Computed values

a-InGaZnO (In:Ga:Zn = 4:2:3), In atom (bonded to 5 O; to 6 O without the defect; 3.09 Å from the defect) at an O vacancy holding two H (charge 0; as two H on metals; the missing O was bonded to 2 In and 2 Ga; nearest metals Ga at 1.7 Å, Ga at 2.2 Å, In at 2.4 Å, In at 2.4 Å and Zn at 3.6 Å) by DFT (r2SCAN) (remark: such values missed their lab check, which had only other elements; a learned potential made the glass) → quadrupole coupling C_Q of ¹¹⁵In -184 MHz, field-gradient asymmetry η 0.62
the gas-phase dissociative electron attachment e⁻ + RuOCl2 → RuCl2⁻ + O by r2SCAN-D4//ωB97X-D3(BJ) (remark: not checked against measurements; a ground state's spin is unsure) → thermochemical threshold energy at 0 K 2.13 eV
bare TiN(100) vs. amorphous SiO₂ (4.1 OH nm⁻²), initial uptake of RuO4 after the inhibitor benzotriazole (100 Pa; a full layer wherever it stays), under 10 Pa of precursor by transition-state theory on r2SCAN+rVV10 (no better than guessing on published processes) (remark: this method missed its lab check on sticking probabilities; first steps on ideal surfaces, not a film's selectivity; one patch of a glass that a learned potential made; the limits are for a further step that takes 1 s or no time; the slab has a lower form; this approach missed its lab check on selectivity; uptake on SiO2 may be too low; uptake on TiN(100) is rough) → lower limit of log10 of the uptake rate on TiN(100) over that on SiO2 (150 °C) 7.0, lower limit of log10 of the uptake rate on TiN(100) over that on SiO2 (250 °C) 0.9, lower limit of log10 of the uptake rate on TiN(100) over that on SiO2 (350 °C) 0.2, upper limit of log10 of the uptake rate on TiN(100) over that on SiO2 (150 °C) 19.1, upper limit of log10 of the uptake rate on TiN(100) over that on SiO2 (250 °C) 3.5, upper limit of log10 of the uptake rate on TiN(100) over that on SiO2 (350 °C) 4.5
threefold-coordinated Si atom bonded to two Si and one O near the interface in HfO₂ on Si(001) with a nitrided SiO₂ interlayer, interface 4 (lower Si(001) face in contact with SiO₂), 0.4 Å into the Si by hybrid DFT (HSE06) (remark: one site in one model; this method failed its lab check) → transition level above valence band of Si (0/-1) 1.09 eV, transition level below conduction band of Si (0/-1) 0.04 eV, transition level above valence band of amorphous HfO2 (0/-1) 4.22 eV, transition level below conduction band of amorphous HfO2 (0/-1) 1.33 eV, transition level above valence band of amorphous SiO2 (0/-1) 5.04 eV, transition level below conduction band of amorphous SiO2 (0/-1) 2.43 eV
a-InGaZnO (In:Ga:Zn = 2:1:3), In atom (bonded to 5 O; to 6 O without the defect; 2.44 Å from the defect) at an O vacancy holding one H (charge +1; as H on metal; the missing O was bonded to 2 In and 2 Zn; nearest metals In at 1.9 Å, Zn at 1.9 Å, In at 2.4 Å, Zn at 2.4 Å and Zn at 3.7 Å) by HSE06 on r2SCAN geometries (remark: such values missed their lab check, which had only other elements; a learned potential made the glass) → quadrupole coupling C_Q of ¹¹⁵In -144 MHz
diamond cubic Si (space group Fd-3m), C_Si–S_Si pair, charge 0, atom: Si with 1 S at 2.31 Å and 3 Si at 2.33 to 2.37 Å, 2.3 Å from the defect by PBEsol ΔSCF on r2SCAN geometries (remark: such values missed their lab check; one k-point can split like atoms by about 0.3 eV; the frozen core may make Si's shifts 10 to 20% too large) → core-level Si 2p binding-energy shift (relative to the perfect crystal) 0.74 eV
CaCu₅ (space group P6/mmm) by DFT (r2SCAN) (remark: not checked against measurements) → share of the Fermi surface area (open sheets) 58 %, share of the Fermi surface area (closed electron pockets) 34 %, share of the Fermi surface area (closed hole pockets) 9 %
B-Ta₂O₅ (space group C2/c), N_O center, site 8f (2 × Ta, mean bond length 1.92 Å) by DFT (r2SCAN) (remark: this charge state isn't settled) → local moment on the N atom (charge +2, in its PAW sphere) 0.44 μB
hexagonal BN, Va_N center, at the measured lattice, charge 0, spin 1/2, about Cs symmetry, nucleus: N with 3 B at 1.44 to 1.48 Å, 2.81 Å from the atom with the most spin, mean of 2 alike by r2SCAN on HSE06 geometries (remark: in a test radical the isotropic part was over 25% off the all-electron value) → isotropic ¹⁴N hyperfine coupling a -1.69 MHz, axial ¹⁴N hyperfine coupling b (A∥ = a + 2b) 0.22 MHz
the gas-phase dissociation SeI3 → SeI2 + I by PBE0-D3(BJ)//ωB97X-D3(BJ) (remark: not checked against measurements) → bond dissociation energy at 0 K 0.58 eV
non-crystalline Ga-Zn oxide of metal composition Ga:Zn = 1:2, Zn atom (bonded to 4 O; 3.59 Å from the defect) at an O vacancy holding one H (charge -1; as H on metal; the missing O was bonded to 2 Ga and 1 Zn; nearest metals Zn at 1.6 Å, Ga at 1.8 Å, Zn at 3.0 Å, Ga at 3.2 Å and Zn at 3.3 Å) by DFT (r2SCAN) (remark: such values missed their lab check; a learned potential made the glass; metals trap two of the electrons, and in HSE06 such forms are almost never as stable as charge +1; the sign means little, as η is near 1) → quadrupole coupling C_Q of ⁶⁷Zn 18.8 MHz, field-gradient asymmetry η 0.93
gas-phase dissociative electron attachment e⁻ + AlMe2(OtBu) → AlMe2⁻ + OtBu by B2GP-PLYP-D3(BJ)//ωB97X-D3(BJ) (remark: not checked against measurements) → thermochemical threshold energy at 0 K 4.32 eV
layer of atomically adsorbed nitrogen on the (110) face of tetragonal MoSi₂ terminated by molybdenum and silicon, 1.25 nm² surface supercell by RPBE//rev-vdW-DF2 (remark: not checked against measurements; the surface itself rearranges) → mean formation energy per adsorbate (5.6 per nm², against N2(g)) -0.27 eV, mean formation energy per adsorbate (8.0 per nm², against N2(g)) -0.09 eV
a free-standing (011) film of 8 cation layers cut from polar orthorhombic (Pca21) HfO2, polar axis c, at -1.5% biaxial strain, bare, faces named by its polarization as cut by r2SCAN+rVV10 (remark: this method missed its lab check; the film left that phase as it relaxed, and what it became depends on the search) → change from the bulk in the spacing between cation layers 1 and 2 (counted from the polarization's positive face) -34.7 %, change from the bulk in the spacing between cation layers 2 and 3 (counted from the polarization's positive face) 38.4 %, change from the bulk in the spacing between cation layers 3 and 4 (counted from the polarization's positive face) -27.2 %, change from the bulk in the spacing between cation layers 4 and 5 (counted from the polarization's positive face) 33.3 %, change from the bulk in the spacing between cation layers 5 and 6 (counted from the polarization's positive face) -27.2 %, change from the bulk in the spacing between cation layers 6 and 7 (counted from the polarization's positive face) 38.4 %
gaseous NH2CH2CH2CH2CH2 by ωB97M-V//ωB97X-D3(BJ) (remark: not checked against measurements) → adiabatic ionization energy (the cation is rearranged) 5.09 eV
elementary step CH₃C(C)CHC(C)CH₃* + * → CH₃C(C)CHC(C)CH₂* + H* on Ru(0001) by rev-vdW-DF2 → C-H distance in the transition state (breaking bond) 1.65 Å, magnitude of the transition state's imaginary frequency (rigid slab) 961 cm-1, net Bader charge on the adsorbate in the transition state -1.12 e, zero-point correction to the forward barrier -0.18 eV
Sn(NMe2)4 adsorbed on α-cristobalite SiO2(101) with 2.4 OSiMe3 and 2.4 OH per nm², coverage 0.61 per nm², intact by r2SCAN+rVV10 (remark: one of several forms of this termination; at best metastable, as a reacted form is lower in r2SCAN+rVV10) → shortest hydrogen bond (O-H···N, from the surface's H to the acceptor) 1.73 Å, largest change in Sn-N bond length on adsorption 0.044 Å, largest change in C-N bond length on adsorption 0.017 Å
LiSrGe2 (space group Pnma), r2SCAN structure, axes b < a < c by r2SCAN + spin-orbit coupling → ballistic conductance per area (across the (001) plane) 0.107 ×10¹⁵ S/m², ballistic conductance per area (across the (100) plane) 0.286 ×10¹⁵ S/m², ballistic conductance per area (across the (010) plane) 0.305 ×10¹⁵ S/m², ballistic conductance per area (across the (110) plane) 0.283 ×10¹⁵ S/m², ballistic conductance per area (across the (101) plane) 0.249 ×10¹⁵ S/m², ballistic conductance per area (across the (011) plane) 0.287 ×10¹⁵ S/m²
B segregated at the Σ9 (114)[1-10] symmetric tilt grain boundary in bcc Mo, 0.84 nm² per solute atom by DFT (r2SCAN) (remark: this method missed its lab check) → segregation energy from an interstitial site in bulk Mo (negative if bound) (most stable site) -3.45 eV
gaseous [La(OEt)3]2 by PBE0-D3(BJ) → dipole moment 0.01 D, HOMO energy -6.99 eV, theoretical HOMO-LUMO gap 6.35 eV, zero-point energy 1092.5 kJ/mol, standard entropy at 298 K 875 J/(mol K), harmonic wavenumber of the strongest infrared band 1170 cm-1
Si-Ge bond oxidation by H₂O₂ + NH₃ in water (SiGe, cluster model Si(GeH₃)(OH)₂-GeH₃), 3 more explicit waters, c(etchant) = 1 mol/L, etchant preassembled, oxidation in multiple steps by ωB97M-V/C-PCM//B3LYP-D4 (remark: this method missed its lab check; the change with temperature is unreliable; ωB97M-V's barriers for Ge and SiGe are far above those from measured etch rates) → log10 of the Eyring rate per bond in s⁻¹ (80 °C, 1 mol/L of preassociated etchant) 4.9
antipolar orthorhombic (Pbca) HfO2 with Mg on 3.12% of the cation sites and compensating vacancies on 1.56% of the O sites, clamped to the polar phase's (111) plane at +3% biaxial strain, in its own lowest orientation, one quasi-random Hf31MgO63 cell by r2SCAN+rVV10 → volume per cation site 34.21 Å³, mean in-plane stress (positive if tensile) 11.4 GPa
formation of NH₂* and HCl* from NH₃* and Cl* on the silicon-terminated TiSi(210) surface (indexed with b < c < a) by harmonic transition-state theory on optB88-vdW//rev-vdW-DF2 (remark: the same calculation in rev-vdW-DF2 missed its lab check on barriers) → log10 of the backward rate constant in s⁻¹ (300 °C, per site at unit coverages) 11.9
CH₃NC(CH₃)NC on the mixed aluminum/rhodium-terminated RhAl (110) surface by RPBE//rev-vdW-DF2 (remark: the same calculation in rev-vdW-DF2 missed its lab check) → formation energy (against CH4(g), NH3(g) and H2(g)) 6.26 eV